Simulation summary

[B3LYP] NiCd7Si8As12P4 [P1]: calculated energy band gap = 1.57 eV